First-principles data

Calculations on the gas-phase oxidative addition CoCp(CO) + HBr → CoHCpBr(CO) with ωB97X-D3(BJ) (remark: a species has a lower, rearranged form) yield a Hirshfeld charge of the cobalt atom in the product of 0.04 e.